DFT results

| compound | space group | method | bulk modulus [GPa] |
|---|---|---|---|
| Y2Ge2O7 | No. 12 | r²SCAN | 133 |